Within LAK on r²SCAN geometries, an O atom (bonded to 3 Ga; 3.93 Å from the defect) at an O vacancy (charge 0; the missing O was bonded to 3 Ga; nearest metals Ga at 1.4 Å, Ga at 1.6 Å, Ga at 2.3 Å, Ga at 3.1 Å and Ga at 3.6 Å) in amorphous Ga2O3 (a-Ga2O3) (remark: such values missed their lab check; a learned potential made the glass) is found to have a C_Q (e²qQ/h) of ¹⁷O of 5.01 MHz.
The reaction La-O + HF → La-F + H-O of one molecule with one La-O bond in amorphous La2Hf2O7 (at one 2.4 Å bond picked as typical, with the attacked La bonded to 7 O, and the leaving O to 1 Hf and 2 La at angles of 100° and 106° to the bond, before the molecule comes) was studied in r²SCAN+rVV10 (remark: a learned potential made the glass), where its atoms-in-molecules (AIM) charge on the La undergoing attack equals 2.13 e and its Bader charge q(O) of the leaving atom equals -1.30 e.
the product complex of the gas-phase ligand exchange MoOF4 + Al(N(CH3)2)3 → MoO(N(CH3)2)F3 + Al(N(CH3)2)2F (singlet) was studied in r²SCAN-D4//ωB97X-D3(BJ) (remark: not checked against measurements), where its H_rel (298 K, separated reactants as zero) equals -215.8 kJ mol⁻¹.
Within harmonic transition-state theory on rev-vdW-DF2, the reaction CH3OH* → CH3O* + H* on Rh(211) precovered with 1.7 (Cp) per nm² (1.78 nm² cell) (remark: this method missed its lab check on clean surfaces' barriers; the search may have missed a lower arrangement of the layer) is found to have a log10 k_fwd (s⁻¹) at 200 °C of 8.9, a log10 k_fwd (s⁻¹) at 300 °C of 9.7, a log10 k_fwd (s⁻¹) at 400 °C of 10.2 and a log10 of the site-normalized backward rate constant in s⁻¹ at unit coverages, 300 °C of 3.7.
Within RPBE on r²SCAN geometries, Sn migration by the vacancy mechanism in ScAl (space group Pm-3m) (starting from Sn on Sc's site and a vacancy of Sc, whose lowest pair has Sn moved to Al's site) (remark: the same calculation in r2SCAN missed its lab check; the whole cell distorts, so it may depend on the cell's size; may not be converged with the cell's size; an upper bound) is found to have an Ea for diffusion at constant cv of 0.82 eV.
Within HSE06, unsaturated Si bond on an Si atom bonded to one Ge, one O and one Si near the interface of HfO2/SiO2 on Si0.75Ge0.25(001) with the in-plane lattice constant of Si (0.6 Å into the Si0.75Ge0.25 from interface 1, the upper (001) face of Si0.75Ge0.25 against SiO2, total charge +1, reaction: Si-H → bare Si + H on a nearby anion) (remark: one path at one site in one model; this method missed its lab check) is found to have a backward barrier of 0.04 eV.
a germanium vacancy (V_Ge) near the interface of SiO2 with (001)-oriented Si0.5Ge0.5 biaxially strained to match silicon (9.1 Å deep in Si0.5Ge0.5 from interface 2, site coordinated by 2 Ge and 2 Si) was studied in HISS (remark: one site in one model; not converged with the cell's size; the same calculation in HSE06 missed its lab check), where its effective correlation energy U for defect charge q = 0 equals 0.42 eV.
Within PBE0-D3(BJ) on r²SCAN+rVV10 geometries, the reaction Ge-Se + CH3OH → Ge-OCH3 + H-Se of one molecule with one Ge-Se bond in non-crystalline GeSe (single representative bond, d(Ge–Se) = 2.4 Å, ∠Ge–Se–Ge = 96°, attacked Ge bonded to 2 Se + 2 Ge, leaving Se to 2 Ge) (remark: the same calculation in r2SCAN+rVV10 missed its lab check on reaction energies; a learned potential made the glass; the search may have missed a lower form) is found to have an E(product) − E(empty glass) − E(free molecule) of 1.35 eV.
Within r2SCAN, interstitial boron in c-boron nitride (spin magnetic moments of 1 and 0 μB in charge states 0 and -1, respectively) (remark: such energies were too low in their lab check) is found to have a vertical PL energy, conduction band electron captured by the defect at q = 0 of 0.56 eV, a Franck-Condon photoionization energy for electron release from charge -1 of 1.54 eV, a classical (Franck-Condon) emission energy for radiative hole capture at charge -1 of 3.46 eV and a vertical valence-band-to-defect transition energy, initial charge 0 of 4.44 eV.
zinc blende AlN with Ca on 4.17% of the cation sites and Sn on 4.17% of the cation sites (stress-free, one quasi-random Al44Ca2Sn2N48 cell) was studied in HSE06 on r²SCAN+rVV10 geometries (remark: not checked against measurements), where its ΔE_VBM with respect to the wurtzite phase (aligned at anion sites) equals 0.60 eV and its ΔEc relative to wurtzite (anion-aligned) equals -0.55 eV.
An O atom (bonded to 3 Ga at 1.83 to 2.00 Å) in amorphous ternary oxide containing indium and gallium in a mole ratio of 1 to 2 (quenched sample no. 3, free of defects) was studied in LAK on r²SCAN geometries (remark: such values missed their lab check; a learned potential made the glass), where its C_Q (e²qQ/h) of ¹⁷O equals 5.35 MHz.
an individual Ta atom on the (100) surface of Mo was studied in PBEsol, where its nearest-neighbour distance to Mo at the preferred adsorption site equals 2.57 angstrom, its zad − z_top(clean) at the lowest-energy site equals 1.46 angstrom, its Bader partial charge at the energetically preferred site equals 0.08 e and its magnitude of the adatom's Hirshfeld magnetic moment (spin only) at the lowest-energy site equals 0.00 μB.
Within HSE06, an N vacancy plus O close to the interface between Si3N4 and a polar face of GaN (N-face (000-1) GaN/a-Si3N4 interface 2, 1.4 Å into the Si3N4) (remark: one site in one model) is found to have a total spin magnetic moment (q = 0) of 1 μB, a shortest bond length of the O atom, to Si, charge state 0 of 1.618 angstrom, a net atomic charge on the O atom from IAO population analysis, charge state 0 of -0.87 e and a Hirshfeld spin moment of the Si atom carrying the most spin, charge state 0 of 0.51 μB.
Within PBEsol ΔSCF on r²SCAN+rVV10 geometries, a C atom (in a molecule with no bond to the surface; bonded to O and 3 C) of intact adsorbed tBuOH on α-cristobalite SiO2(101) with 4.9 single silanols per nm² (coverage 0.61 per nm²) (remark: its lab check passed, but had no case like this) is found to have an EB(C 1s) (adsorbate-free surface E_vac = 0, calibrated to one experimental line) of 292.54 eV.
An In atom (neighbours O at 2.14, 2.14, 2.15, 2.40 and 2.49 Å; H at 1.80 Å; nearest metal In at 3.16 Å; 1.8 Å from the defect) at an O vacancy holding one H (charge +1; as H on metal; the missing O was bonded to 3 In; nearest metals In at 2.0 Å, In at 2.5 Å, In at 3.2 Å, In at 3.3 Å and Ga at 3.5 Å) in amorphous In-Ga-Zn oxide (In:Ga:Zn = 3:2:1) was studied in HSE06 on r²SCAN geometries (remark: such values missed their lab check, which had only other elements; a learned potential made the glass), where its ¹¹⁵In C_Q equals -340 MHz and its EFG tensor asymmetry equals 0.29.
Within r²SCAN+rVV10, silicon atom replacing tin in a free-standing SnO monolayer (remark: the same atoms are lower as another defect; an unsure charge correction; such values missed their lab check) is found to have a transition level ε(-1/-2) measured from the VBM of 3.55 eV, a transition level ε(-1/-2) measured down from the CBM of -0.13 eV and a position of the -1/-2 defect transition level relative to E_vac of -2.30 eV.